SiO$_{2}$(001) [P4$_{1}$2$_{1}$2]/cubic Nb(100) was studied in r2SCAN+rVV10 (remark: carriers leaked into the film; an idealized interface; this method failed its lab check), where its relaxed-ion inverse interface capacitance equals -2.2 m²/F and its excess equivalent oxide thickness Δt$_{eq}$ with ions relaxed in the field equals -0.8 Å. trigonal GeO$_{2}$(10-10)/cubic Nb(110) was studied in r2SCAN+rVV10 (remark: an idealized interface; this method failed its lab check), where its relaxed-ion inverse interface capacitance equals -1.2 m²/F and its excess equivalent oxide thickness Δt$_{eq}$ with ions relaxed in the field equals -0.4 Å. Within r2SCAN+rVV10, Pnma YF3(010) on Fm-3m TaN(100) (remark: an idealized interface; this method failed its lab check) is found to have a relaxed-ion inverse interface capacitance of -1.0 m²/F and an excess equivalent oxide thickness Δt$_{eq}$ with ions relaxed in the field of -0.4 Å. Within r2SCAN+rVV10, cubic BaF$_{2}$(111)/monolayer GaSe (remark: an idealized interface; this method failed its lab check) is found to have a relaxed-ion inverse interface capacitance of 6.0 m²/F and an excess equivalent oxide thickness Δt$_{eq}$ with ions relaxed in the field of 2.1 Å. orthorhombic LaLuO$_{3}$(111)/cubic Cu(110) was studied in r2SCAN+rVV10 (remark: an idealized interface; this method failed its lab check), where its relaxed-ion inverse interface capacitance equals 1.1 m²/F and its excess equivalent oxide thickness Δt$_{eq}$ with ions relaxed in the field equals 0.4 Å. Within r2SCAN+rVV10, trigonal La$_{2}$O$_{3}$(0001)/cubic Mo(111) (remark: an idealized interface; this method failed its lab check) is found to have a relaxed-ion inverse interface capacitance of -0.4 m²/F and an excess equivalent oxide thickness Δt$_{eq}$ with ions relaxed in the field of -0.1 Å. Within r2SCAN+rVV10, P63/mmc BN(0001) on monolayer MoSe2 (remark: an idealized interface; this method failed its lab check) is found to have a relaxed-ion inverse interface capacitance of 8.5 m²/F and an excess equivalent oxide thickness Δt$_{eq}$ with ions relaxed in the field of 2.9 Å. tetragonal Zr$_{3}$GeO$_{8}$(001)/cubic Ni(100) was studied in r2SCAN+rVV10 (remark: an idealized interface; this method failed its lab check), where its relaxed-ion inverse interface capacitance equals 0.6 m²/F and its excess equivalent oxide thickness Δt$_{eq}$ with ions relaxed in the field equals 0.2 Å. cubic SrTiO$_{3}$(100) (distorted by relaxation)/orthorhombic SrRuO$_{3}$(010) was studied in r2SCAN+rVV10 (remark: it rests on a soft mode; an idealized interface; this method failed its lab check), where its relaxed-ion inverse interface capacitance equals 1.7 m²/F and its excess equivalent oxide thickness Δt$_{eq}$ with ions relaxed in the field equals 0.6 Å. orthorhombic LaLuO$_{3}$(100)/cubic Pt(100) was studied in r2SCAN+rVV10 (remark: an idealized interface; this method failed its lab check), where its relaxed-ion inverse interface capacitance equals 0.4 m²/F and its excess equivalent oxide thickness Δt$_{eq}$ with ions relaxed in the field equals 0.1 Å. C2/c Nb2O5(100) on P42/mnm MoO2(101) was studied in r2SCAN+rVV10 (remark: it rests on a soft mode; an idealized interface; this method failed its lab check), where its relaxed-ion inverse interface capacitance equals 0.8 m²/F and its excess equivalent oxide thickness Δt$_{eq}$ with ions relaxed in the field equals 0.3 Å. Within r2SCAN+rVV10, cubic HfO$_{2}$(110) (distorted by relaxation)/cubic Ag(110) (remark: it rests on a soft mode; an idealized interface; this method failed its lab check) is found to have a relaxed-ion inverse interface capacitance of 1.6 m²/F and an excess equivalent oxide thickness Δt$_{eq}$ with ions relaxed in the field of 0.6 Å. Within r2SCAN+rVV10, I-42m Zr3GeO8(103) on P63/mmc Co(10-11) (remark: an idealized interface; this method failed its lab check) is found to have a relaxed-ion inverse interface capacitance of 0.5 m²/F and an excess equivalent oxide thickness Δt$_{eq}$ with ions relaxed in the field of 0.2 Å.